According to r2SCAN, a neutral Au-site vacancy (14-fold site) in BaAu8Cu4 intermetallic in C2/m (26 atoms per supercell) has a mean density of states in a window of roughly ±0.4 eV centred on EF of 0.249 states/eV per atom.
According to r2SCAN, PtSSe in P3m1 has a mean density of states in a window of roughly ±0.4 eV centred on EF of 0.100 states/eV per atom.
According to PBEsol, a (001) slab of WCr2 intermetallic in I4/mmm (thickness t = 4.4 Å) has a mean density of states in a window of roughly ±0.2 eV centred on EF of 1.432 states/eV per atom, a degree of spin polarisation around EF of 28.14 % and a largest on-site spin moment of 2.547 μ_B.
According to HLE16, the (100) surface of CuNb2O6 in P-1 (7.3 Å film) (remark: not the ground state) has an electron affinity χ of 7.99 eV.
According to PBEsol, CoAs2O6 (10-11) in P-31m (thickness t = 9.1 Å) (remark: not the ground state) has an E_vac − E_VBM of 6.03 eV.
At the HSE03 level, the (001) surface of InRhO3 in Pnma (5.3 Å film) shows a calculated band gap Eg of 1.63 eV.
According to HSE06, a (110) thin film of ScPtSn intermetallic (≈9-Å-thick layer) has a calculated band gap Eg of 0.00 eV.
According to vdW-DF2, a neutral Mn-on-Zn antisite in MnFe2ZnN in P4/mmm (30-atom cell, from the pure elements) (remark: doubtful: it includes the strain energy of another functional's geometry) has an energy of formation of 0.77 eV.
At the r2SCAN+D3(BJ) level, a (100) slab of rubidium lithium zinc oxide RbLiZnO2 in I-4m2 (thickness t = 7.0 Å) shows a surface energy σ of 0.96 J/m².
According to r2SCAN+D3(BJ)-ATM, NbTa2AsP2 (010) in Amm2 (thickness t = 19.9 Å) has a work function φ of 4.29 eV.
According to r2SCAN, the (010) surface of La3Ru2Cu4 in C2/m (4.2 Å film) has an average distance from each atom to its closest neighbor of 2.442 angstrom, a film thickness t from the outermost nuclear positions of 3.984 angstrom and a shortest interatomic contact of 2.349 angstrom.
At the r2SCAN level, a (001) slab of magnesium silver fluoride MgAgF4 in P2_1/c (thickness t = 8.1 Å) shows a work function φ of 7.09 eV.
At the HSE06 level, a (001) slab of zirconium aluminum oxide Zr3Al2O in P4_132 (thickness t = 3.7 Å) shows a calculated band gap Eg of 0.00 eV.
At the SevenNet-l3i5 (machine-learned potential) level, neutral Pd on the Sc site in ScPd2Ni intermetallic in P4/mmm (32-atom simulation cell, with respect to the elemental phases) shows an energy of formation of 2.81 eV.
At the PBEsol level, the (11-20) surface of TaNbInC in P-6m2 (6.3 Å film) shows a calculated band gap Eg of 0.00 eV.
At the PBEsol+DMFT level, V6CoRh in Pm-3 shows a maximum long-time d-shell magnetic moment in the paramagnetic phase of 0.176 μ_B, a maximum equal-time d-shell moment of 1.880 μ_B and a quasiparticle mass enhancement of 1.308.